DFT results

Formula	Symmetry	Functional	Remark	Result
Ba12RhAu6	R-3	DFT (r2SCAN)	-	second-order elastic constant C11 29.8 GPa; second-order elastic constant C12 15.2 GPa; second-order elastic constant C13 16.3 GPa; second-order elastic constant C33 30.1 GPa; second-order elastic constant C44 10.5 GPa; second-order elastic constant C14 -1.3 GPa
BaAu3Sn4	P4/mmm	DFT (r2SCAN)	-	second-order elastic constant C11 84.3 GPa; second-order elastic constant C12 63.5 GPa; second-order elastic constant C13 59.8 GPa; second-order elastic constant C33 88.0 GPa; second-order elastic constant C44 27.1 GPa; second-order elastic constant C66 22.4 GPa
C3H10CdNO7P	Cc	r2SCAN+rVV10	-	second-order elastic constant C44 16.9 GPa; second-order elastic constant C55 19.9 GPa; second-order elastic constant C66 16.7 GPa; second-order elastic constant C15 -5.9 GPa; second-order elastic constant C25 9.3 GPa; second-order elastic constant C35 16.5 GPa
Zr2AlSe	Cmcm	DFT (r2SCAN)	-	second-order elastic constant C44 39.7 GPa; second-order elastic constant C55 120 GPa; second-order elastic constant C66 45.2 GPa
Gd3Y5O12	P1	DFT (r2SCAN)	-	second-order elastic constant C24 0.1 GPa; second-order elastic constant C25 0.2 GPa; second-order elastic constant C26 -8.9 GPa; second-order elastic constant C34 0.4 GPa; second-order elastic constant C35 0.4 GPa; second-order elastic constant C36 8.8 GPa
InAl3N4	Cm	DFT (r2SCAN)	-	second-order elastic constant C46 -5.1 GPa
Mg3In2F8	C2/m	r2SCAN+rVV10	-	second-order elastic constant C44 19.2 GPa; second-order elastic constant C55 10.3 GPa; second-order elastic constant C66 2.9 GPa; second-order elastic constant C15 -0.3 GPa; second-order elastic constant C25 -3.4 GPa; second-order elastic constant C35 -17.3 GPa
Y4NiPd3	Pm	DFT (r2SCAN)	-	second-order elastic constant C11 125 GPa; second-order elastic constant C12 86.9 GPa; second-order elastic constant C13 59.9 GPa; second-order elastic constant C22 121 GPa; second-order elastic constant C23 79.0 GPa; second-order elastic constant C33 105 GPa
Y6Ni2N	P21/c	DFT (r2SCAN)	-	second-order elastic constant C46 0.8 GPa
Zn5Ga2Al4	C2/m	DFT (r2SCAN)	-	second-order elastic constant C44 27.6 GPa; second-order elastic constant C55 18.0 GPa; second-order elastic constant C66 18.1 GPa; second-order elastic constant C15 13.5 GPa; second-order elastic constant C25 4.3 GPa; second-order elastic constant C35 6.0 GPa
SrPdAs	P63/mmc	DFT (r2SCAN)	-	second-order elastic constant C11 141 GPa; second-order elastic constant C12 83.5 GPa; second-order elastic constant C13 34.3 GPa; second-order elastic constant C33 90.7 GPa; second-order elastic constant C44 28.0 GPa
AlH5C6OCl2	P-1	r2SCAN+rVV10	-	second-order elastic constant C11 19.4 GPa; second-order elastic constant C12 5.2 GPa; second-order elastic constant C13 4.2 GPa; second-order elastic constant C22 21.9 GPa; second-order elastic constant C23 11.2 GPa; second-order elastic constant C33 25.2 GPa
C3H5ClCu2N4S	C2/c	r2SCAN+rVV10	-	second-order elastic constant C11 71.2 GPa; second-order elastic constant C12 19.7 GPa; second-order elastic constant C13 19.9 GPa; second-order elastic constant C22 31.7 GPa; second-order elastic constant C23 23.8 GPa; second-order elastic constant C33 58.1 GPa
sodium thallide (NaTl)	Cmcm	DFT (r2SCAN)	elastically unstable	second-order elastic constant C44 -8.7 GPa; second-order elastic constant C55 6.9 GPa; second-order elastic constant C66 9.2 GPa
V3W2Mo3	Immm	DFT (r2SCAN)	-	second-order elastic constant C11 443 GPa; second-order elastic constant C12 169 GPa; second-order elastic constant C13 161 GPa; second-order elastic constant C22 381 GPa; second-order elastic constant C23 224 GPa; second-order elastic constant C33 381 GPa
Ca2FeIrO6	P21/c	r2SCAN+U	-	second-order elastic constant C11 257 GPa; second-order elastic constant C12 141 GPa; second-order elastic constant C13 114 GPa; second-order elastic constant C22 277 GPa; second-order elastic constant C23 120 GPa; second-order elastic constant C33 301 GPa
La3TiIn12	P4/mmm	DFT (r2SCAN)	-	second-order elastic constant C11 87.6 GPa; second-order elastic constant C12 35.4 GPa; second-order elastic constant C13 41.2 GPa; second-order elastic constant C33 87.2 GPa; second-order elastic constant C44 31.6 GPa; second-order elastic constant C66 27.9 GPa
C10H7F3O3	P-1	r2SCAN+rVV10	-	second-order elastic constant C44 7.1 GPa; second-order elastic constant C55 5.4 GPa; second-order elastic constant C66 5.2 GPa; second-order elastic constant C14 -0.1 GPa; second-order elastic constant C15 2.0 GPa; second-order elastic constant C16 -0.1 GPa
Li2BeGeS4	I-4	DFT (r2SCAN)	-	second-order elastic constant C11 80.7 GPa; second-order elastic constant C12 27.9 GPa; second-order elastic constant C13 44.6 GPa; second-order elastic constant C33 68.8 GPa; second-order elastic constant C44 42.1 GPa; second-order elastic constant C66 28.4 GPa
BaLaInS4	P21/m	r2SCAN+rVV10	elastically unstable	second-order elastic constant C11 82.2 GPa; second-order elastic constant C12 16.4 GPa; second-order elastic constant C13 25.6 GPa; second-order elastic constant C22 61.0 GPa; second-order elastic constant C23 15.2 GPa; second-order elastic constant C33 91.3 GPa
WMn3B4	Pm	DFT (r2SCAN)	-	second-order elastic constant C44 226 GPa; second-order elastic constant C55 169 GPa; second-order elastic constant C66 210 GPa; second-order elastic constant C15 -9.7 GPa; second-order elastic constant C25 1.3 GPa; second-order elastic constant C35 -16.2 GPa
C28H18N4O8Zn2	P-1	r2SCAN+rVV10	-	second-order elastic constant C11 56.4 GPa; second-order elastic constant C12 21.4 GPa; second-order elastic constant C13 31.1 GPa; second-order elastic constant C22 24.8 GPa; second-order elastic constant C23 18.6 GPa; second-order elastic constant C33 26.3 GPa
potassium cuprate(III) (KCuO2)	Cmcm	DFT (r2SCAN)	-	second-order elastic constant C11 29.1 GPa; second-order elastic constant C12 29.2 GPa; second-order elastic constant C13 17.4 GPa; second-order elastic constant C22 88.1 GPa; second-order elastic constant C23 30.1 GPa; second-order elastic constant C33 211 GPa
Y3Au4Al2	C2/m	DFT (r2SCAN)	-	second-order elastic constant C44 43.1 GPa; second-order elastic constant C55 46.1 GPa; second-order elastic constant C66 46.6 GPa; second-order elastic constant C15 -12.7 GPa; second-order elastic constant C25 -11.8 GPa; second-order elastic constant C35 -16.3 GPa
La3SbAs2	Immm	r2SCAN+rVV10	-	second-order elastic constant C11 117 GPa; second-order elastic constant C12 21.1 GPa; second-order elastic constant C13 60.2 GPa; second-order elastic constant C22 154 GPa; second-order elastic constant C23 20.6 GPa; second-order elastic constant C33 119 GPa
C7H5LaO7S	P-1	r2SCAN+rVV10	-	second-order elastic constant C45 8.4 GPa; second-order elastic constant C46 -0.4 GPa; second-order elastic constant C56 6.5 GPa
Sc3NiSi3	C2/m	DFT (r2SCAN)	-	second-order elastic constant C46 8.1 GPa
Sc6GeS3	P21/m	DFT (r2SCAN)	-	second-order elastic constant C46 7.0 GPa
ScPt2Ga7	I4/mmm	DFT (r2SCAN)	-	second-order elastic constant C11 177 GPa; second-order elastic constant C12 49.8 GPa; second-order elastic constant C13 89.9 GPa; second-order elastic constant C33 176 GPa; second-order elastic constant C44 50.5 GPa; second-order elastic constant C66 32.0 GPa
Pt2GaCrO8	Cmmm	DFT (r2SCAN)	-	second-order elastic constant C11 566 GPa; second-order elastic constant C12 48.6 GPa; second-order elastic constant C13 131 GPa; second-order elastic constant C22 405 GPa; second-order elastic constant C23 192 GPa; second-order elastic constant C33 509 GPa
W5MoCr4	P4/mmm	DFT (r2SCAN)	-	second-order elastic constant C11 522 GPa; second-order elastic constant C12 165 GPa; second-order elastic constant C13 179 GPa; second-order elastic constant C33 530 GPa; second-order elastic constant C44 117 GPa; second-order elastic constant C66 122 GPa
LuZrSb	I4/mmm	DFT (r2SCAN)	-	second-order elastic constant C11 119 GPa; second-order elastic constant C12 71.6 GPa; second-order elastic constant C13 56.7 GPa; second-order elastic constant C33 176 GPa; second-order elastic constant C44 42.3 GPa; second-order elastic constant C66 65.2 GPa